Relaxed structures from a DFT study of Si on C's site near the interface of nitrided SiO2 on 4H-SiC(11-20)

They can include metastable forms and reference structures, such as a clean host or a free molecule. Learned potentials proposed many of the starting structures, and made any amorphous part.

A periodic cell (C135H8N24O120Si215, charge +1, net moment 1 μB), relaxed in HSE06:
502
Lattice="10.6618 10.0772 0 -10.6618 10.0772 0 0.2082 1.0451 27.3764" pbc="T T T"
Si 0.952 2.878 0.64
Si -8.024 10.242 0.601
Si 2.629 10.258 0.587
C -7.936 12.203 0.565
C 2.724 12.215 0.566
Si 0.95 12.964 0.642
Si -0.711 5.386 0.682
Si -4.457 7.816 0.716
Si 6.21 7.816 0.697
C -4.356 9.69 0.709
C 6.306 9.69 0.701
Si -2.648 10.482 0.73
Si 8.019 10.483 0.727
Si -0.707 15.466 0.679
Si 4.594 5.277 0.771
Si 0.931 7.848 0.763
Si -4.397 12.926 0.791
Si 6.267 12.933 0.789
Si 4.597 15.364 0.785
Si 0.947 17.918 0.773
N -4.446 4.604 0.909
N 0.874 4.64 0.858
N -6.024 7.034 0.917
N 4.633 7.033 0.871
N -0.647 7.136 0.907
N -9.65 9.602 0.861
N 1.006 9.609 0.858
N -2.813 12.228 0.924
N 7.849 12.227 0.923
N -4.45 14.677 0.907
N 0.876 14.722 0.861
N -0.639 17.213 0.902
C 0.041 2.125 2.135
C -1.725 4.667 2.127
C 7.214 7.17 2.141
Si 3.648 7.756 2.141
C -7.036 9.65 2.127
C 3.619 9.666 2.116
C 0.04 12.208 2.136
C -1.725 14.746 2.125
Si 0.081 0.236 2.173
Si -1.749 2.777 2.179
C 3.582 4.636 2.214
Si -3.494 5.284 2.203
Si 1.818 5.268 2.199
C -3.451 7.169 2.157
C 1.879 7.154 2.212
Si -7.003 7.747 2.209
Si -1.682 7.799 2.178
C -1.698 9.7 2.159
C 8.967 9.7 2.156
Si -5.282 10.335 2.205
Si 0.07 10.321 2.168
Si 5.38 10.347 2.192
Si -7.081 12.81 2.196
Si 3.585 12.833 2.195
Si -1.752 12.854 2.18
C 3.587 14.724 2.223
Si -3.494 15.359 2.197
Si 1.822 15.351 2.205
C 1.889 17.229 2.218
Si -1.669 17.876 2.173
C -5.316 12.219 2.253
C 5.346 12.226 2.251
Si 0.92 2.743 3.717
C 0.936 4.641 3.746
Si -0.839 5.28 3.723
C -0.834 7.181 3.748
C 4.529 7.171 3.697
Si -4.358 7.793 3.734
Si 0.938 7.8 3.725
Si 6.319 7.805 3.705
C -9.719 9.68 3.74
C -4.37 9.683 3.73
C 0.941 9.691 3.738
C 6.292 9.694 3.723
Si -7.94 10.276 3.701
Si -2.591 10.322 3.735
Si 2.705 10.342 3.674
Si 8.08 10.332 3.728
C -7.976 12.165 3.709
C 2.689 12.221 3.717
Si 0.913 12.838 3.72
C 0.937 14.725 3.75
Si -0.835 15.358 3.721
C -0.803 17.258 3.732
Si 0.977 17.867 3.746
C -4.373 4.664 3.762
Si 4.49 5.254 3.752
C -6.138 7.173 3.77
C -2.596 12.225 3.755
C 8.067 12.232 3.755
Si -4.39 12.835 3.766
Si 6.276 12.852 3.761
C -4.377 14.739 3.762
Si 4.498 15.353 3.763
Si 3.517 7.925 5.03
C 3.584 4.559 5.249
C 7.244 7.174 5.225
C 3.605 9.756 5.233
Si 0.074 0.242 5.28
C 0.056 2.136 5.275
Si -1.713 2.774 5.286
C -1.717 4.658 5.273
Si -3.495 5.285 5.293
Si 1.83 5.25 5.281
C -3.482 7.176 5.278
C 1.828 7.165 5.279
Si -7.036 7.79 5.292
Si -1.711 7.796 5.288
C -7.046 9.677 5.263
C -1.711 9.682 5.276
C 8.957 9.697 5.273
Si -5.263 10.297 5.271
Si 0.061 10.317 5.284
Si 5.409 10.345 5.254
C -5.278 12.188 5.286
C 0.056 12.209 5.275
C 5.384 12.227 5.287
Si -7.074 12.763 5.25
Si -1.718 12.829 5.291
Si 3.599 12.838 5.273
C -1.716 14.721 5.271
C 3.605 14.721 5.291
Si -3.487 15.344 5.289
Si 1.828 15.35 5.286
C 1.847 17.245 5.287
Si -1.654 17.883 5.256
Si 0.944 2.752 6.819
C 0.946 4.648 6.826
C -4.386 4.655 6.828
Si 4.487 4.976 6.828
Si -0.83 5.282 6.82
C -6.156 7.171 6.83
C -0.823 7.175 6.824
Si -4.38 7.792 6.816
Si 0.946 7.802 6.838
Si 6.551 7.929 6.758
C -9.715 9.681 6.827
C -4.38 9.678 6.814
C 0.949 9.686 6.83
C 6.315 9.763 6.804
Si -7.938 10.3 6.815
Si -2.597 10.3 6.821
Si 2.711 10.335 6.824
Si 8.095 10.371 6.814
C -7.947 12.189 6.821
C -2.593 12.184 6.828
C 2.716 12.219 6.82
C 8.064 12.245 6.828
Si -4.366 12.776 6.823
Si 0.939 12.836 6.819
Si 6.274 12.849 6.825
C -4.348 14.65 6.821
C 0.942 14.723 6.823
Si -0.829 15.353 6.815
Si 4.497 15.355 6.828
C -0.819 17.25 6.816
Si 0.961 17.871 6.82
Si 4.499 7.148 6.863
C -3.492 7.173 8.348
C 7.186 7.171 8.349
C 0.054 2.133 8.359
Si -1.719 2.77 8.374
C 3.578 4.567 8.403
C -1.72 4.654 8.361
Si -3.498 5.283 8.364
Si 1.822 5.263 8.377
C 1.771 7.169 8.405
Si -7.045 7.792 8.367
Si -1.718 7.793 8.364
C -7.054 9.679 8.361
C -1.715 9.679 8.364
C 8.947 9.693 8.354
C 3.582 9.763 8.403
Si -5.273 10.303 8.353
Si 0.056 10.318 8.381
Si 5.386 10.338 8.361
C -5.283 12.193 8.355
C 0.055 12.21 8.36
C 5.379 12.224 8.353
Si -7.075 12.775 8.392
Si -1.723 12.826 8.368
Si 3.6 12.843 8.371
C -1.723 14.72 8.353
C 3.604 14.728 8.362
Si -3.499 15.339 8.353
Si 1.828 15.355 8.36
C 1.84 17.248 8.352
Si -1.682 17.882 8.359
Si 0.067 20.395 8.373
Si 3.472 7.908 8.603
Si 0.927 2.745 9.911
C 0.93 4.635 9.906
C -4.391 4.653 9.897
Si -0.846 5.273 9.91
Si 4.484 5.266 9.908
C -6.152 7.176 9.903
C -0.852 7.168 9.908
Si -4.377 7.796 9.887
Si 0.906 7.797 9.932
Si 6.274 7.807 9.889
C -9.72 9.676 9.922
C -4.384 9.682 9.882
C 0.937 9.69 9.936
C 6.273 9.69 9.877
Si -7.944 10.296 9.917
Si -2.61 10.315 9.901
Si 8.055 10.322 9.898
Si 2.7 10.364 9.946
C -7.964 12.181 9.931
C -2.623 12.211 9.905
C 2.7 12.242 9.927
C 8.04 12.215 9.905
Si -4.401 12.834 9.887
Si 0.922 12.842 9.908
Si 6.264 12.845 9.891
C -4.397 14.731 9.89
C 0.931 14.726 9.893
Si -0.844 15.35 9.897
Si 4.496 15.359 9.898
C -0.821 17.245 9.888
Si 0.96 17.867 9.89
C 4.497 7.175 9.984
C 0.033 2.123 11.438
C -1.746 4.637 11.447
C 3.608 4.649 11.441
Si -3.518 5.285 11.44
Si 1.824 5.263 11.438
C -3.496 7.18 11.418
C 1.838 7.174 11.43
C 7.172 7.183 11.406
Si -1.717 7.8 11.437
C -1.731 9.692 11.444
C 8.935 9.69 11.434
Si -5.267 10.319 11.413
Si 5.391 10.327 11.417
C -5.287 12.223 11.416
C 0.032 12.209 11.439
C 5.375 12.227 11.416
C -1.747 14.719 11.437
C 3.616 14.741 11.433
Si 1.829 15.346 11.426
Si -3.519 15.363 11.433
C 1.85 17.25 11.408
Si -1.702 17.877 11.421
Si -1.749 2.744 11.463
Si -7.03 7.793 11.45
Si 3.617 7.801 11.511
C -7.051 9.687 11.456
C 3.602 9.703 11.468
Si 0.043 10.314 11.487
Si -7.078 12.832 11.464
Si -1.751 12.823 11.46
Si 3.587 12.854 11.466
Si 0.051 20.382 11.476
C -4.374 9.692 12.95
C 6.289 9.692 12.948
Si -0.824 15.361 12.949
C -0.774 17.247 12.941
Si 0.881 2.716 13.007
C 0.92 4.621 12.975
Si -0.827 5.282 12.959
Si 4.471 5.287 13.003
C -6.113 7.172 13.013
C -0.782 7.17 12.957
C 4.549 7.171 13.049
Si -4.35 7.797 12.973
Si 0.984 7.79 12.984
Si 6.314 7.797 12.973
Si -7.961 10.333 13.001
Si -2.599 10.3 13.01
Si 2.697 10.344 13.016
Si 8.067 10.298 13.006
C -8.005 12.217 13.038
C -2.652 12.205 13.033
C 2.657 12.226 13.039
C 8.011 12.202 13.033
Si -4.42 12.847 12.972
Si 0.88 12.8 13.007
Si 6.244 12.847 12.974
C -4.404 14.739 13.007
C 0.923 14.703 12.965
C 6.259 14.737 13.012
Si 4.475 15.369 12.995
Si 0.994 17.865 12.962
C 0.942 9.68 13.082
C 0.946 19.752 13.072
N 2.007 7.105 14.239
N -5.449 12.218 14.24
N 5.213 12.217 14.241
N 2.01 17.182 14.221
N -0.098 2 14.312
N 3.478 4.622 14.306
N -3.343 7.137 14.264
N -1.659 9.579 14.341
N 9.008 9.576 14.333
N -0.1 12.082 14.312
N 3.482 14.704 14.299
N -3.334 17.214 14.254
Si 1.872 5.37 14.406
Si -1.735 7.817 14.431
Si -5.322 10.458 14.366
Si 5.34 10.457 14.369
Si 1.876 15.45 14.396
Si -1.725 17.893 14.419
Si -1.677 2.765 14.528
C -1.672 4.668 14.541
Si -3.426 5.381 14.459
Si -7.081 7.823 14.473
Si 3.577 7.825 14.502
C -7.018 9.687 14.474
C 3.641 9.691 14.486
Si -1.678 12.847 14.526
Si -7.027 12.949 14.467
Si 3.637 12.955 14.466
C -1.668 14.748 14.533
Si -3.423 15.459 14.454
Si -0.075 10.333 14.566
Si -0.069 20.406 14.561
H -7.527 10.043 15.379
H 3.14 10.053 15.393
O -4.326 10.124 15.58
O 6.333 10.115 15.584
O 0.906 5.158 15.717
O -1.029 7.111 15.737
O 0.911 15.237 15.709
O -1.02 17.189 15.726
O -4.208 4.939 15.799
H 8.407 12.345 15.793
H -2.257 12.354 15.793
O -4.207 15.024 15.794
Si -0.691 5.505 15.911
O -6.5 7.322 15.901
O 4.149 7.332 15.933
Si -0.685 15.583 15.903
O -7.513 12.601 15.995
O 3.149 12.605 15.993
O 0.43 9.911 16.081
O 0.434 19.984 16.077
O 4.155 4.682 17.114
O 4.151 14.762 17.114
Si -4.287 10.017 17.163
Si 6.381 10.019 17.167
Si -4.928 15.131 17.218
Si 5.73 15.133 17.22
O -1.125 5.07 17.404
Si -6.042 7.596 17.423
Si 4.629 7.597 17.449
Si -7.326 13.402 17.411
Si 3.335 13.404 17.41
O -1.119 15.147 17.396
O -5.549 9.121 17.608
O 5.128 9.12 17.631
O -2.917 9.331 17.599
O 7.757 9.342 17.597
Si 0.524 9.972 17.716
Si 0.527 20.055 17.713
O -4.837 6.571 17.754
O 5.832 6.565 17.762
O -4.265 11.488 17.771
O 6.4 11.496 17.765
O 0.405 1.449 18.119
O 1.903 3.58 18.078
O 0.411 11.518 18.131
O 1.901 13.655 18.076
O -4.254 14.076 18.228
O 6.403 14.083 18.235
O -8.721 9.423 18.268
O 1.936 9.405 18.261
O 3.43 7.33 18.493
O -6.441 12.592 18.506
O 4.221 12.591 18.503
O 3.412 17.409 18.457
O -0.604 9.161 18.558
O -0.597 19.242 18.56
Si -4.834 12.65 18.707
Si 5.827 12.652 18.705
Si 0.943 2.669 19.008
Si -0.793 5.028 18.984
Si -2.151 9.288 19.013
Si 8.518 9.292 19.013
Si 0.945 12.745 19.011
Si -0.792 15.103 18.977
O 0.429 6.041 19.323
Si -7.928 8.499 19.34
O 0.432 16.114 19.317
O -0.348 3.54 19.424
Si 2.73 8.503 19.351
O -0.349 13.615 19.42
O -2.772 8.027 19.803
O -2.767 18.107 19.799
O -2.049 5.496 19.899
O -2.409 10.594 19.944
O 8.255 10.595 19.947
O -2.048 15.575 19.89
O -6.727 9.299 20.061
O 3.917 9.327 20.067
O -4.354 12.421 20.213
O 6.307 12.42 20.211
O -8.864 12.25 20.281
O 1.805 12.259 20.284
O 1.774 7.905 20.511
O 1.781 17.974 20.501
Si 0.653 6.78 20.749
Si 0.657 16.853 20.743
Si -2.233 6.863 20.767
Si -2.23 16.94 20.762
Si -3.465 11.294 20.958
Si 7.197 11.295 20.958
O -0.768 7.39 21.239
O -0.763 17.466 21.232
O -4.53 10.164 21.445
O 6.13 10.167 21.445
Si -6.108 9.781 21.466
Si 4.55 9.792 21.471
Si -8.317 11.915 21.745
O -6.931 11.113 21.824
O 3.734 11.124 21.844
Si 2.347 11.926 21.751
O 1.032 5.706 21.904
O 1.032 15.778 21.899
O -3.203 6.623 22.026
O -3.2 16.699 22.021
O -2.619 12.049 22.117
O 8.044 12.052 22.116
O -6.351 8.594 22.535
O 4.308 8.596 22.53
O -9.487 11.055 22.473
O 1.171 11.068 22.474
O -8.002 13.24 22.625
O 2.659 13.252 22.629
O -0.983 4.118 22.658
O -0.983 14.191 22.657
O -3.661 14.304 22.945
O 7 14.303 22.947
Si -2.342 3.282 23.038
Si -2.344 13.357 23.038
Si 0.183 5.152 23.169
Si 0.181 15.227 23.165
Si -3.823 5.803 23.289
Si -3.821 15.882 23.285
O -5.356 6.317 23.555
O 5.308 6.32 23.551
Si -5.72 7.892 23.837
Si 4.94 7.894 23.832
O -0.47 6.36 23.991
O -0.472 16.438 23.982
O -4.269 8.537 24.067
O 6.391 8.542 24.059
Si -9.638 10.849 24.066
Si 1.021 10.857 24.067
Si 2.325 3.389 24.188
O 1.213 4.538 24.241
Si 2.324 13.474 24.193
O 1.206 14.617 24.244
O -0.524 10.736 24.447
O 10.139 10.732 24.443
O -8.761 9.59 24.529
O 1.898 9.595 24.523
O -2.093 12.862 24.566
O 8.574 12.864 24.565
O -2.967 5.993 24.662
O -2.968 16.074 24.66
O -9.004 12.136 24.815
O 1.661 12.14 24.818
O -3.098 10.52 25.029
O 7.566 10.524 25.02
O -1.768 18.339 25.037
Si -1.562 6.661 25.116
O -6.657 8.232 25.127
O 4.002 8.236 25.122
O -1.772 8.259 25.054
O -7.055 13.816 25.092
O 3.604 13.83 25.096
Si -1.56 16.741 25.11
Si -3.226 8.933 25.202
Si 7.441 8.936 25.187
Si -1.771 11.416 25.195
Si 8.894 11.417 25.191
Si -7.813 9.176 25.764
Si 2.845 9.18 25.757
O -1.128 6.13 26.586
O -3.745 8.403 26.631
O 6.931 8.403 26.619
O -7.271 10.489 26.617
O 3.385 10.495 26.613
Si -6.614 14.062 26.619
Si 4.048 14.077 26.621
O -1.125 16.213 26.581
H 0.418 3.615 26.783
O 4.117 5.61 26.847
O 1.89 8.379 26.793
O -1.497 11.411 26.783
O 9.166 11.41 26.779
O -5.065 13.546 26.843
O 5.595 13.553 26.842
H 0.415 13.699 26.785
O 1.895 18.449 26.797
O 4.121 15.7 26.856
H -4.687 11.079 27.195
H 5.98 11.083 27.186

A periodic cell (C135H8N24O120Si215), relaxed in HSE06:
502
Lattice="10.6618 10.0772 0 -10.6618 10.0772 0 0.2082 1.0451 27.3764" pbc="T T T"
Si 0.946 2.876 0.644
Si -8.028 10.242 0.606
Si 2.624 10.254 0.593
C -7.94 12.201 0.567
C 2.718 12.214 0.566
Si 0.945 12.964 0.645
Si -0.717 5.384 0.683
Si -4.468 7.817 0.715
Si 6.203 7.812 0.708
C -4.363 9.691 0.708
C 6.301 9.687 0.708
Si -2.655 10.483 0.732
Si 8.012 10.478 0.735
Si -0.712 15.467 0.686
Si 4.589 5.28 0.773
Si 0.923 7.846 0.761
Si -4.401 12.928 0.796
Si 6.261 12.928 0.795
Si 4.591 15.362 0.786
Si 0.94 17.917 0.779
N -4.452 4.601 0.907
N 0.867 4.637 0.853
N -6.034 7.034 0.91
N 4.625 7.034 0.86
N -0.66 7.135 0.898
N -9.654 9.601 0.862
N 0.997 9.609 0.852
N -2.817 12.229 0.924
N 7.844 12.224 0.924
N -4.453 14.678 0.909
N 0.873 14.723 0.862
N -0.645 17.213 0.906
C 0.037 2.122 2.136
C -1.732 4.664 2.124
C -3.464 7.168 2.15
C -7.039 9.649 2.128
C 3.612 9.665 2.113
C 0.035 12.209 2.135
C -1.729 14.746 2.128
Si 0.076 0.234 2.178
Si -1.754 2.774 2.182
C 3.577 4.636 2.213
Si -3.5 5.282 2.202
Si 1.813 5.269 2.197
C 1.867 7.153 2.201
C 7.207 7.169 2.153
Si -7.008 7.746 2.209
Si -1.697 7.797 2.172
Si 3.643 7.75 2.15
C -1.706 9.7 2.155
C 8.963 9.698 2.161
Si -5.286 10.336 2.207
Si 0.066 10.32 2.168
Si 5.372 10.339 2.202
Si -7.084 12.813 2.201
Si 3.58 12.831 2.199
Si -1.755 12.855 2.183
C 3.584 14.723 2.223
Si -3.5 15.36 2.205
Si 1.819 15.351 2.208
C 1.886 17.228 2.22
Si -1.676 17.873 2.184
C -5.319 12.22 2.256
C 5.342 12.222 2.254
Si 0.917 2.744 3.718
C 0.93 4.638 3.74
Si -0.844 5.282 3.718
C -0.858 7.181 3.732
C 4.511 7.174 3.688
Si -4.361 7.792 3.732
Si 0.915 7.794 3.721
Si 6.301 7.797 3.729
C -9.72 9.678 3.742
C -4.373 9.683 3.73
C 0.931 9.691 3.73
C 6.287 9.69 3.73
Si -7.942 10.277 3.704
Si -2.593 10.322 3.735
Si 2.702 10.336 3.68
Si 8.073 10.326 3.737
C -7.977 12.165 3.711
C 2.683 12.221 3.714
Si 0.912 12.837 3.72
Si -0.836 15.359 3.727
C -0.802 17.258 3.738
Si 0.974 17.865 3.749
C -4.375 4.66 3.762
Si 4.485 5.265 3.755
C -6.14 7.171 3.768
C -2.598 12.225 3.756
C 8.065 12.229 3.757
Si -4.392 12.84 3.77
Si 6.272 12.845 3.767
C -4.38 14.74 3.766
C 0.935 14.725 3.751
Si 4.496 15.35 3.764
Si 3.495 7.891 5.077
C 1.775 7.168 5.241
C 7.249 7.175 5.24
C 3.591 9.756 5.221
Si 0.072 0.24 5.283
C 0.057 2.135 5.276
Si -1.713 2.772 5.288
C 3.581 4.563 5.251
C -1.718 4.657 5.271
Si -3.495 5.282 5.291
Si 1.824 5.263 5.273
C -3.486 7.174 5.276
Si -7.036 7.789 5.291
Si -1.714 7.794 5.282
C -7.045 9.676 5.263
C -1.713 9.68 5.274
C 8.96 9.694 5.277
Si -5.263 10.3 5.272
Si 0.062 10.314 5.28
Si 5.399 10.326 5.267
C -5.278 12.19 5.289
C 0.056 12.207 5.275
C 5.383 12.219 5.29
Si -7.074 12.774 5.252
Si -1.716 12.83 5.292
Si 3.599 12.83 5.272
C -1.714 14.72 5.275
C 3.606 14.718 5.291
Si 1.83 15.348 5.286
Si -3.488 15.351 5.296
C 1.85 17.244 5.288
Si -1.663 17.878 5.266
Si 0.948 2.755 6.817
C 0.947 4.649 6.823
C -4.384 4.651 6.828
Si 4.495 5.006 6.824
Si -0.828 5.282 6.817
C -6.154 7.169 6.83
C -0.828 7.174 6.821
Si 4.505 7.174 6.833
Si -4.379 7.792 6.814
Si 0.948 7.794 6.821
Si 6.531 7.894 6.81
C -9.709 9.681 6.828
C -4.378 9.677 6.814
C 0.949 9.683 6.827
C 6.326 9.757 6.812
Si -7.936 10.302 6.815
Si -2.595 10.3 6.819
Si 2.717 10.325 6.814
Si 8.091 10.363 6.819
C -7.944 12.19 6.821
C -2.591 12.183 6.83
C 2.718 12.216 6.821
C 8.069 12.243 6.829
Si -4.363 12.785 6.825
Si 0.943 12.833 6.818
Si 6.277 12.842 6.824
C -4.344 14.651 6.827
C 0.946 14.72 6.824
Si -0.825 15.353 6.816
Si 4.499 15.351 6.826
C -0.809 17.249 6.821
Si 0.963 17.869 6.822
C -3.49 7.172 8.348
C 0.06 2.134 8.359
Si -1.714 2.768 8.371
C 3.585 4.572 8.4
C -1.717 4.653 8.361
Si -3.494 5.281 8.361
Si 1.829 5.268 8.37
C 1.776 7.17 8.397
C 7.245 7.173 8.38
Si -7.04 7.791 8.365
Si -1.715 7.791 8.359
C -7.048 9.679 8.361
C -1.712 9.678 8.362
C 8.96 9.692 8.359
C 3.588 9.758 8.4
Si -5.269 10.305 8.351
Si 0.062 10.314 8.375
Si 5.393 10.33 8.355
C -5.278 12.194 8.357
C 0.06 12.207 8.36
C 5.384 12.221 8.355
Si -7.068 12.784 8.388
Si -1.717 12.826 8.367
Si 3.605 12.838 8.368
C -1.713 14.716 8.356
C 3.61 14.725 8.362
Si -3.486 15.349 8.355
Si 1.834 15.353 8.359
C 1.848 17.246 8.354
Si -1.666 17.875 8.375
Si 0.071 20.395 8.373
Si 3.492 7.893 8.586
Si 0.934 2.746 9.907
C 0.936 4.636 9.903
C -4.385 4.652 9.896
Si -0.84 5.273 9.905
Si 4.492 5.272 9.902
C -6.146 7.174 9.904
C -0.847 7.167 9.905
Si -4.372 7.795 9.884
Si 0.916 7.795 9.921
Si 6.291 7.8 9.886
C -9.71 9.676 9.924
C -4.379 9.681 9.881
C 0.942 9.689 9.933
C 6.281 9.688 9.879
Si -7.936 10.298 9.916
Si -2.604 10.315 9.898
Si 8.062 10.319 9.895
Si 2.709 10.357 9.938
C -7.956 12.182 9.93
C -2.618 12.21 9.906
C 2.706 12.238 9.928
C 8.046 12.213 9.905
Si -4.395 12.837 9.885
Si 0.93 12.838 9.905
Si 6.269 12.842 9.888
C -4.39 14.731 9.891
C 0.941 14.723 9.895
Si -0.833 15.351 9.897
Si 4.503 15.357 9.895
C -0.793 17.245 9.901
Si 0.973 17.866 9.895
C 4.508 7.176 9.987
C 0.04 2.123 11.437
C -1.74 4.637 11.445
C 3.616 4.65 11.44
Si -3.511 5.284 11.436
Si 1.831 5.264 11.431
C -3.489 7.179 11.417
C 1.845 7.174 11.425
C 7.182 7.183 11.414
Si -1.71 7.799 11.432
C -1.725 9.691 11.442
C 8.943 9.689 11.436
Si -5.26 10.32 11.41
Si 5.398 10.324 11.413
C -5.28 12.223 11.416
C 0.038 12.208 11.438
C 5.381 12.226 11.417
C -1.739 14.718 11.439
C 3.624 14.739 11.434
Si 1.838 15.345 11.424
Si -3.512 15.364 11.432
C 1.864 17.249 11.413
Si -1.69 17.875 11.422
Si -1.743 2.743 11.459
Si -7.021 7.793 11.45
Si 3.629 7.799 11.505
C -7.043 9.687 11.456
C 3.609 9.701 11.467
Si 0.05 10.312 11.481
Si -7.071 12.834 11.459
Si -1.744 12.824 11.457
Si 3.594 12.851 11.462
Si 0.058 20.381 11.474
C -4.366 9.692 12.949
C 6.296 9.691 12.95
Si -0.816 15.361 12.948
C -0.765 17.246 12.947
Si 0.888 2.716 13.003
C 0.927 4.621 12.972
Si -0.82 5.282 12.953
Si 4.478 5.288 13
C -6.103 7.171 13.015
C -0.775 7.169 12.954
Si -4.342 7.796 12.971
Si 0.992 7.789 12.977
Si 6.323 7.796 12.974
Si -7.954 10.333 12.998
Si -2.592 10.3 13.006
Si 2.704 10.342 13.011
Si 8.074 10.296 13.003
C -7.998 12.217 13.037
C -2.645 12.205 13.032
C 2.663 12.225 13.038
C 8.018 12.201 13.033
Si -4.413 12.848 12.97
Si 0.887 12.799 13.004
Si 6.25 12.846 12.971
C -4.397 14.738 13.009
C 0.931 14.702 12.965
C 6.266 14.736 13.011
Si 4.483 15.368 12.992
Si 1.003 17.864 12.962
C 4.557 7.171 13.052
C 0.949 9.679 13.08
C 0.954 19.752 13.072
N 2.013 7.105 14.237
N -5.443 12.218 14.241
N 5.22 12.217 14.242
N 2.019 17.182 14.225
N -0.091 2 14.311
N 3.485 4.621 14.306
N -3.335 7.137 14.263
N -1.652 9.578 14.34
N 9.015 9.575 14.336
N -0.092 12.082 14.312
N 3.49 14.703 14.3
N -3.327 17.214 14.261
Si 1.878 5.37 14.401
Si -1.727 7.816 14.426
Si -5.316 10.458 14.362
Si 5.345 10.457 14.366
Si 1.883 15.449 14.395
Si -1.718 17.892 14.421
Si -1.67 2.764 14.524
C -1.664 4.667 14.538
Si -3.419 5.381 14.455
Si -7.073 7.822 14.472
Si 3.582 7.825 14.499
C -7.011 9.687 14.473
C 3.647 9.691 14.485
Si -1.671 12.846 14.523
Si -7.022 12.949 14.462
Si 3.644 12.954 14.462
C -1.661 14.747 14.534
Si -3.416 15.46 14.453
Si -0.068 10.333 14.56
Si -0.063 20.406 14.557
H -7.52 10.043 15.377
H 3.145 10.055 15.39
O -4.323 10.124 15.581
O 6.334 10.116 15.586
O 0.913 5.158 15.716
O -1.022 7.111 15.735
O 0.919 15.236 15.71
O -1.013 17.189 15.731
O -4.2 4.942 15.799
H 8.416 12.347 15.792
H -2.248 12.354 15.792
O -4.199 15.023 15.796
Si -0.684 5.505 15.906
O -6.493 7.326 15.903
O 4.145 7.335 15.938
Si -0.678 15.582 15.901
O -7.508 12.601 15.994
O 3.156 12.606 15.992
O 0.433 9.913 16.081
O 0.438 19.986 16.078
O 4.159 4.684 17.115
O 4.157 14.764 17.115
Si -4.282 10.019 17.161
Si 6.384 10.02 17.167
Si -4.924 15.132 17.216
Si 5.737 15.135 17.217
O -1.116 5.071 17.402
Si -6.035 7.598 17.424
Si -7.322 13.403 17.407
Si 3.341 13.405 17.406
O -1.111 15.146 17.397
Si 4.631 7.599 17.451
O -5.541 9.122 17.614
O 5.133 9.121 17.637
O -2.91 9.336 17.599
O 7.761 9.344 17.598
Si 0.528 9.974 17.714
Si 0.53 20.057 17.711
O -4.832 6.571 17.757
O 5.835 6.566 17.762
O -4.26 11.49 17.772
O 6.405 11.496 17.769
O 0.408 1.45 18.123
O 1.909 3.58 18.079
O 0.418 11.52 18.134
O 1.908 13.657 18.075
O -4.252 14.079 18.23
O 6.408 14.085 18.234
O -8.719 9.425 18.268
O 1.938 9.403 18.261
O 3.437 7.332 18.501
O -6.438 12.592 18.503
O 4.226 12.594 18.501
O 3.42 17.413 18.461
O -0.6 9.166 18.561
O -0.593 19.245 18.563
Si -4.832 12.651 18.705
Si 5.832 12.654 18.704
Si 0.948 2.671 19.01
Si -0.787 5.031 18.981
Si -2.148 9.291 19.013
Si 8.521 9.294 19.014
Si 0.954 12.748 19.012
Si -0.784 15.106 18.976
O 0.434 6.044 19.324
Si -7.924 8.504 19.34
O 0.438 16.118 19.318
O -0.342 3.544 19.425
Si 2.732 8.506 19.354
O -0.339 13.619 19.424
O -2.769 8.029 19.801
O -2.765 18.108 19.799
O -2.044 5.499 19.896
O -2.408 10.595 19.946
O 8.257 10.596 19.949
O -2.04 15.577 19.891
O -6.728 9.308 20.062
O 3.914 9.336 20.07
O -4.355 12.422 20.213
O 6.31 12.424 20.212
O -8.861 12.252 20.284
O 1.816 12.261 20.284
O 1.775 7.908 20.514
O 1.785 17.979 20.502
Si 0.66 16.858 20.744
Si 0.654 6.783 20.751
Si -2.232 6.864 20.766
Si -2.226 16.942 20.762
Si -3.464 11.296 20.959
Si 7.199 11.298 20.959
O -0.768 7.393 21.239
O -0.761 17.472 21.23
O -4.53 10.167 21.447
O 6.13 10.171 21.446
Si -6.109 9.785 21.469
Si 4.55 9.794 21.476
O -6.93 11.117 21.831
Si -8.318 11.918 21.751
Si 2.348 11.929 21.755
O 1.03 5.708 21.906
O 3.734 11.125 21.855
O 1.032 15.784 21.901
O -3.205 6.622 22.021
O -3.196 16.702 22.021
O -2.617 12.054 22.114
O 8.045 12.054 22.117
O -6.353 8.595 22.533
O 4.312 8.594 22.528
O -9.489 11.056 22.476
O 1.166 11.075 22.472
O -8.006 13.244 22.629
O 2.658 13.256 22.631
O -0.983 4.119 22.661
O -0.981 14.195 22.658
O -3.66 14.307 22.942
O 6.999 14.305 22.943
Si -2.343 3.284 23.041
Si -2.342 13.361 23.038
Si 0.181 5.155 23.173
Si 0.182 15.233 23.168
Si -3.825 5.805 23.287
Si -3.819 15.885 23.287
O -5.359 6.318 23.55
O 5.308 6.321 23.548
Si -5.725 7.892 23.838
Si 4.938 7.894 23.836
O -0.475 6.364 23.989
O -0.474 16.442 23.982
O -4.273 8.536 24.063
O 6.387 8.541 24.068
Si -9.643 10.851 24.07
Si 1.018 10.86 24.066
Si 2.324 3.392 24.195
O 1.212 4.543 24.244
Si 2.324 13.477 24.197
O 1.209 14.625 24.245
O -0.528 10.737 24.444
O 10.133 10.738 24.442
O -8.765 9.593 24.53
O 1.901 9.601 24.513
O -2.094 12.864 24.564
O 8.569 12.866 24.568
O -2.97 5.995 24.658
O -2.966 16.075 24.659
O -9.01 12.14 24.816
O 1.652 12.146 24.816
O -3.102 10.522 25.017
O 7.562 10.525 25.015
O -1.77 18.342 25.033
Si -1.566 6.663 25.118
O -6.664 8.233 25.124
O 3.992 8.233 25.118
O -1.779 8.261 25.051
O -7.056 13.814 25.095
O 3.604 13.828 25.097
Si -1.56 16.745 25.115
Si -3.232 8.935 25.201
Si 7.439 8.938 25.196
Si -1.776 11.416 25.195
Si 8.889 11.418 25.197
Si -7.82 9.177 25.77
Si 2.837 9.182 25.758
O -1.134 6.127 26.583
O -3.755 8.407 26.627
O 6.94 8.406 26.628
O -7.276 10.49 26.618
O 3.377 10.496 26.608
Si -6.617 14.062 26.626
Si 4.044 14.075 26.628
O -1.125 16.216 26.582
H 0.415 3.608 26.785
O 4.116 5.609 26.846
O 1.87 8.382 26.779
O -1.507 11.41 26.78
O 9.158 11.406 26.782
O -5.068 13.545 26.845
O 5.591 13.55 26.844
H 0.413 13.702 26.785
O 1.886 18.45 26.797
O 4.117 15.699 26.855
H -4.696 11.084 27.196
H 5.973 11.08 27.194
